Relaxed structures from a DFT study of EtOH adsorbed on bare InAs(110)

They can include metastable forms and reference structures, such as a clean host or a free molecule. Learned potentials proposed many of the starting structures, and made any amorphous part.

A slab (As30C2H6In30O), relaxed in r2SCAN+rVV10 with the first 24 atoms held:
69
Lattice="12.9027 0 0 0 12.1648 0 0 0 30" pbc="T T F"
As 2.15 1.718 5.001
As 6.451 1.719 5
As 10.752 1.718 5.001
As 2.151 7.801 5
As 6.451 7.801 5
As 10.752 7.801 5
In 0 0.429 5.724
In 4.301 0.43 5.723
In 8.601 0.43 5.723
In 0 6.512 5.723
In 4.301 6.512 5.723
In 8.602 6.512 5.723
In 2.15 3.001 7.326
In 6.451 3 7.326
In 10.753 3.001 7.326
In 2.151 9.083 7.326
In 6.451 9.083 7.326
In 10.752 9.083 7.326
As 0 4.536 7.421
As 4.301 4.535 7.42
As 8.602 4.535 7.42
As 0 10.617 7.421
As 4.301 10.618 7.421
As 8.602 10.618 7.421
As 2.147 7.608 9.545
In 4.305 0.016 9.551
In 8.605 0.001 9.566
In 12.901 0.001 9.564
As 2.147 1.555 9.565
As 6.458 1.556 9.568
As 10.755 1.558 9.57
In 4.306 6.067 9.567
In 8.596 6.068 9.57
In 12.89 6.072 9.568
As 6.451 7.624 9.561
As 10.744 7.627 9.564
As 0.011 4.545 11.724
As 4.301 4.517 11.71
As 8.582 4.523 11.716
In 2.163 9.095 11.739
As 0.002 10.621 11.709
As 4.302 10.628 11.661
As 8.596 10.621 11.71
In 2.151 2.982 11.819
In 6.436 2.96 11.839
In 10.75 3.017 11.808
In 6.442 9.092 11.784
In 10.749 9.096 11.788
In 8.574 0.426 13.421
In 12.884 0.441 13.404
In 4.334 6.505 13.381
In 8.61 6.513 13.392
In 12.897 6.541 13.399
In 4.258 0.264 13.558
As 2.133 1.709 14.13
As 6.408 1.67 14.148
As 10.73 1.719 14.125
As 2.184 7.814 14.079
As 6.463 7.811 14.12
As 10.751 7.822 14.125
H 3.539 9.966 14.743
O 3.98 10.739 15.146
H 2.355 11.358 16.292
C 3.373 10.982 16.44
H 4.251 0.773 16.66
H 3.321 10.025 16.965
C 4.222 11.979 17.182
H 5.243 11.611 17.291
H 3.805 12.152 18.175

A slab (As30C2H6In30O), relaxed in r2SCAN+rVV10 with the first 24 atoms held:
69
Lattice="12.9027 0 0 0 12.1648 0 0 0 30" pbc="T T F"
As 2.15 1.718 5.001
As 6.451 1.719 5
As 10.752 1.718 5.001
As 2.151 7.801 5
As 6.451 7.801 5
As 10.752 7.801 5
In 0 0.429 5.724
In 4.301 0.43 5.723
In 8.601 0.43 5.723
In 0 6.512 5.723
In 4.301 6.512 5.723
In 8.602 6.512 5.723
In 2.15 3.001 7.326
In 6.451 3 7.326
In 10.753 3.001 7.326
In 2.151 9.083 7.326
In 6.451 9.083 7.326
In 10.752 9.083 7.326
As 0 4.536 7.421
As 4.301 4.535 7.42
As 8.602 4.535 7.42
As 0 10.617 7.421
As 4.301 10.618 7.421
As 8.602 10.618 7.421
As 2.147 1.533 9.551
As 6.451 1.542 9.56
As 10.746 1.547 9.564
In 0 6.081 9.566
In 4.303 6.093 9.554
In 8.604 6.081 9.566
As 2.147 7.635 9.562
As 6.457 7.635 9.567
As 10.755 7.637 9.569
In 4.304 12.155 9.563
In 8.598 12.153 9.569
In 12.892 12.158 9.565
As 0.004 4.54 11.714
As 8.596 4.537 11.713
As 4.3 4.554 11.677
As 0.009 10.632 11.719
As 4.299 10.591 11.695
As 8.586 10.602 11.71
In 2.166 3.015 11.753
In 6.436 3.013 11.779
In 10.753 3.014 11.788
In 6.439 9.044 11.834
In 2.143 9.063 11.813
In 10.755 9.097 11.806
In 4.318 0.405 13.37
In 8.625 0.424 13.387
In 0.004 0.456 13.404
In 8.586 6.515 13.414
In 12.901 6.523 13.413
In 4.263 6.375 13.56
As 2.19 1.732 14.093
As 6.459 1.701 14.097
As 10.755 1.739 14.126
As 2.139 7.808 14.129
As 6.423 7.763 14.148
As 10.741 7.8 14.124
H 3.734 3.949 14.965
O 4.068 4.811 15.271
H 6.036 4.286 15.706
C 5.131 4.598 16.236
H 5.302 5.579 16.681
H 4.556 2.602 16.787
C 4.718 3.573 17.26
H 3.803 3.876 17.77
H 5.509 3.452 18.002

A slab (As30C2H6In30O), relaxed in r2SCAN+rVV10 with the first 24 atoms held:
69
Lattice="12.9027 0 0 0 12.1648 0 0 0 30" pbc="T T F"
As 2.15 1.718 5.001
As 6.451 1.719 5
As 10.752 1.718 5.001
As 2.151 7.801 5
As 6.451 7.801 5
As 10.752 7.801 5
In 0 0.429 5.724
In 4.301 0.43 5.723
In 8.601 0.43 5.723
In 0 6.512 5.723
In 4.301 6.512 5.723
In 8.602 6.512 5.723
In 2.15 3.001 7.326
In 6.451 3 7.326
In 10.753 3.001 7.326
In 2.151 9.083 7.326
In 6.451 9.083 7.326
In 10.752 9.083 7.326
As 0 4.536 7.421
As 4.301 4.535 7.42
As 8.602 4.535 7.42
As 0 10.617 7.421
As 4.301 10.618 7.421
As 8.602 10.618 7.421
In 4.296 0.019 9.547
As 6.455 7.609 9.547
In 8.601 0.002 9.564
In 12.9 0.001 9.566
As 2.143 1.559 9.57
As 6.454 1.557 9.567
As 10.749 1.557 9.57
In 0.005 6.069 9.57
In 4.295 6.069 9.566
In 8.613 6.072 9.566
As 2.149 7.625 9.562
As 10.759 7.627 9.564
As 0.015 4.524 11.716
As 4.3 4.52 11.711
As 8.589 4.547 11.723
In 6.436 9.098 11.741
As 0.003 10.623 11.71
As 4.297 10.629 11.653
As 8.598 10.621 11.709
In 2.163 2.966 11.841
In 6.45 2.984 11.823
In 10.751 3.015 11.809
In 2.158 9.095 11.786
In 10.752 9.097 11.786
In 0.023 0.428 13.42
In 8.608 0.439 13.407
In 4.265 6.506 13.385
In 8.603 6.542 13.4
In 12.89 6.514 13.393
In 4.333 0.275 13.536
As 6.457 1.708 14.132
As 10.765 1.715 14.125
As 2.134 7.812 14.121
As 6.415 7.818 14.083
As 10.751 7.824 14.125
As 2.188 1.674 14.15
H 4.983 9.979 14.821
O 4.495 10.765 15.133
C 4.859 11.023 16.511
H 5.931 11.232 16.564
H 4.321 11.934 16.776
H 5.001 8.957 17.092
H 3.394 9.67 17.314
C 4.465 9.861 17.388
H 4.714 10.078 18.428

A slab (As30C2H6In30O), relaxed in r2SCAN+rVV10 with the first 24 atoms held:
69
Lattice="12.9027 0 0 0 12.1648 0 0 0 30" pbc="T T F"
As 2.15 1.718 5.001
As 6.451 1.719 5
As 10.752 1.718 5.001
As 2.151 7.801 5
As 6.451 7.801 5
As 10.752 7.801 5
In 0 0.429 5.724
In 4.301 0.43 5.723
In 8.601 0.43 5.723
In 0 6.512 5.723
In 4.301 6.512 5.723
In 8.602 6.512 5.723
In 2.15 3.001 7.326
In 6.451 3 7.326
In 10.753 3.001 7.326
In 2.151 9.083 7.326
In 6.451 9.083 7.326
In 10.752 9.083 7.326
As 0 4.536 7.421
As 4.301 4.535 7.42
As 8.602 4.535 7.42
As 0 10.617 7.421
As 4.301 10.618 7.421
As 8.602 10.618 7.421
In 4.297 0.021 9.544
As 6.455 7.608 9.546
In 8.601 0.001 9.565
In 12.9 0.001 9.566
As 2.143 1.559 9.57
As 6.455 1.558 9.566
As 10.749 1.557 9.57
In 0.006 6.068 9.572
In 4.293 6.07 9.566
In 8.613 6.072 9.565
As 2.148 7.627 9.564
As 10.76 7.627 9.564
As 4.3 10.63 11.648
As 0.015 4.522 11.718
As 4.297 4.519 11.709
As 8.59 4.549 11.723
In 6.435 9.097 11.74
As 0.003 10.621 11.71
As 8.597 10.62 11.709
In 2.163 2.962 11.844
In 6.45 2.987 11.82
In 10.75 3.014 11.81
In 2.162 9.098 11.787
In 10.752 9.096 11.786
In 0.019 0.425 13.421
In 8.605 0.437 13.408
In 4.262 6.505 13.382
In 8.602 6.542 13.402
In 12.889 6.513 13.394
In 4.332 0.267 13.54
As 6.453 1.709 14.125
As 10.763 1.714 14.126
As 2.133 7.811 14.121
As 6.411 7.815 14.081
As 10.75 7.824 14.126
As 2.186 1.667 14.155
H 5.038 9.964 14.832
O 4.464 10.712 15.086
C 4.427 10.823 16.528
H 3.759 11.662 16.727
H 6.241 11.969 16.72
H 3.962 9.915 16.92
H 6.465 10.214 16.869
C 5.803 11.049 17.109
H 5.74 11.128 18.196

A slab (As30C2H6In30O), relaxed in r2SCAN+rVV10 with the first 24 atoms held:
69
Lattice="12.9027 0 0 0 12.1648 0 0 0 30" pbc="T T F"
As 2.15 1.718 5.001
As 6.451 1.719 5
As 10.752 1.718 5.001
As 2.151 7.801 5
As 6.451 7.801 5
As 10.752 7.801 5
In 0 0.429 5.724
In 4.301 0.43 5.723
In 8.601 0.43 5.723
In 0 6.512 5.723
In 4.301 6.512 5.723
In 8.602 6.512 5.723
In 2.15 3.001 7.326
In 6.451 3 7.326
In 10.753 3.001 7.326
In 2.151 9.083 7.326
In 6.451 9.083 7.326
In 10.752 9.083 7.326
As 0 4.536 7.421
As 4.301 4.535 7.42
As 8.602 4.535 7.42
As 0 10.617 7.421
As 4.301 10.618 7.421
As 8.602 10.618 7.421
As 2.154 7.608 9.545
In 4.3 0.001 9.565
In 8.599 0.001 9.565
In 12.897 0.016 9.55
As 2.152 1.555 9.565
As 6.448 1.557 9.57
As 10.745 1.557 9.568
In 4.312 6.072 9.566
In 8.607 6.068 9.57
In 12.896 6.069 9.567
As 6.458 7.627 9.563
As 10.751 7.625 9.561
As 4.288 4.546 11.722
As 8.619 4.524 11.716
As 12.9 4.518 11.709
In 2.134 9.096 11.739
As 4.296 10.62 11.709
As 8.605 10.622 11.709
As 12.899 10.629 11.661
In 2.148 2.983 11.819
In 6.451 3.017 11.808
In 10.764 2.961 11.839
In 6.451 9.097 11.786
In 10.76 9.094 11.784
In 4.312 0.44 13.405
In 8.625 0.427 13.419
In 4.304 6.542 13.398
In 8.591 6.515 13.392
In 12.865 6.505 13.382
In 0.037 0.266 13.557
As 2.162 1.711 14.129
As 6.467 1.716 14.125
As 10.79 1.671 14.148
As 2.113 7.813 14.079
As 6.45 7.824 14.124
As 10.738 7.813 14.12
H 0.752 9.97 14.757
O 0.304 10.742 15.15
H 1.921 11.359 16.309
C 0.898 10.996 16.45
H 0.037 0.798 16.631
H 0.93 10.046 16.986
C 0.049 12.011 17.166
H 11.926 11.655 17.268
H 0.457 0.03 18.161
